DFT results

| formula | space group | system | method | result |
|---|---|---|---|---|
| Al$_{6}$Ni$_{3}$Co$_{2}$Ru | Pmm2, No. 25 | - | DFT-PBEsol | lattice constant a 2.929 Å; lattice constant b 5.785 Å; lattice constant c 8.397 Å |
| Ta2WMoSe8 | P3m1 | V substituting for Ta (site 2 of 2), 1 in 6 | rVV10 | lattice constant a 3.420 Å; lattice constant c 26.12 Å; mean distance from the doped site to its 6 nearest neighbours 2.561 Å; change in volume per atom -0.484 % |